CsPb2F6 in Fm-3m | r²SCAN | elastic shear modulus 21 GPa | Young's modulus E 56 GPa
SrNiIrSb2 in P4/nmm | r²SCAN | elastic shear modulus 23 GPa | Young's modulus E 65 GPa
HfFeAs in Pnma, no spin | r²SCAN | elastic shear modulus 104 GPa | Young's modulus E 266 GPa
Mo2Tc3N3 in P-6m2 | r²SCAN | elastic shear modulus 176 GPa | Young's modulus E 455 GPa